3R-tantalum diselenide [R3m] was studied in r2SCAN+D3(BJ), where its DOS within ~0.2 eV of EF equals 0.764 states/eV per atom and its ⟨vF⟩ equals 2.741 10⁵ m/s. Co3InSn2 intermetallic [P4mm] was studied in vdW-DF-C09, where its DOS within ~0.2 eV of EF equals 0.931 states/eV per atom, its electron spin polarization in an energy window around EF equals -44.74 % and its largest local magnetic moment (spin contribution) equals 1.543 μ_B. HfAg [P4/nmm] was studied in rSCAN, where its DOS within ~0.2 eV of EF equals 0.525 states/eV per atom and its ⟨vF⟩ equals 4.832 10⁵ m/s. Within DFT (PBEsol), Fe2Co5Ni intermetallic [I4/mmm] is found to have a DOS within ~0.2 eV of EF of 1.028 states/eV per atom, an electron spin polarization in an energy window around EF of -55.71 %, a largest local magnetic moment (spin contribution) of 2.538 μ_B, a magnetocrystalline anisotropy energy (positive for an easy axis) of -0.008 meV atom⁻¹, a MAE per unit volume (positive for easy-axis anisotropy) of -0.123 MJ/m³ and a local orbital moment on the most magnetic species of 0.047 μ_B. Within DFT (PBEsol), CoNi5 intermetallic [P4/mmm] (+0.5% biaxial strain in the (001) plane) is found to have a DOS within ~0.2 eV of EF of 1.386 states/eV per atom, an electron spin polarization in an energy window around EF of -75.87 %, a largest local magnetic moment (spin contribution) of 1.714 μ_B, a strain energy per atom of 0.540 meV atom⁻¹ and a mean in-plane normal stress in the tension-positive convention of 1.536 GPa. Within DFT-LDA, Ir3Co4 [Immm] (at 3 GPa) is found to have a DOS within ~0.2 eV of EF of 1.468 states/eV per atom, an electron spin polarization in an energy window around EF of 3.80 % and a largest local magnetic moment (spin contribution) of 0.706 μ_B. PdAuSn6 intermetallic [R-3] was studied in rSCAN, where its DOS within ~0.2 eV of EF equals 0.409 states/eV per atom. the cobalt nickel silicide CoNi3Si4 [R3] was studied in BEEF-vdW, where its DOS within ~0.2 eV of EF equals 0.276 states/eV per atom. Within HSE06 hybrid DFT, Zr2Ir3CuSi4 [P-4m2] (+3% biaxial strain in the (001) plane, other dimensions held) is found to have a DOS within ~0.2 eV of EF of 0.400 states/eV per atom, a strain energy per atom of 32.94 meV atom⁻¹ and a mean in-plane normal stress in the tension-positive convention of 10.42 GPa. Within DFT-LDA, TiPtAg2 intermetallic [P21/m] (on the lattice of TiPtCo2) is found to have a DOS within ~0.2 eV of EF of 0.547 states/eV per atom. Within OFR2, Mn4Fe2PbSn [P-4m2] (remark: not the ground state; doubtful: the cells may be in different spin or electronic states, so their differences needn't come from the stated change) is found to have a DOS within ~0.2 eV of EF of 0.891 states/eV per atom, an electron spin polarization in an energy window around EF of -14.28 % and a largest local magnetic moment (spin contribution) of 2.998 μ_B. Within AM05, CrIr2 [C2/m] is found to have a DOS within ~0.2 eV of EF of 0.936 states/eV per atom. SnSTe [P21/m] was studied in rVV10, where its DOS within ~0.2 eV of EF equals 0.168 states/eV per atom and its energy relative to the P2/m phase equals -36.06 meV atom⁻¹. FePd2Ni6 [C2/m] was studied in DFT (PBEsol), where its DOS within ~0.2 eV of EF equals 1.132 states/eV per atom, its electron spin polarization in an energy window around EF equals -71.86 % and its largest local magnetic moment (spin contribution) equals 2.943 μ_B. Within BLYP, PtRuGeSi [Pm] is found to have a DOS within ~0.2 eV of EF of 0.234 states/eV per atom. the hafnium titanium tungsten carbide Hf2TiW3C2 [P3m1] (+1.5% biaxial strain in the (0001) plane) was studied in DFT (PBEsol), where its DOS within ~0.2 eV of EF equals 0.967 states/eV per atom, its strain energy per atom equals 7.376 meV atom⁻¹ and its mean in-plane normal stress in the tension-positive convention equals 5.563 GPa.